First-principles data

With PBEsol, we obtain for MnCu₄ZnAlGa (P4/mmm, no. 123) a ρ_calc of 7.819 g cm⁻³, a mean nearest-neighbour distance of 2.563 angstrom, a length of lattice vector a of 3.805 angstrom, a lattice parameter c of 6.911 angstrom and an average Al-site bond length (12 nearest neighbors) of 2.601 angstrom.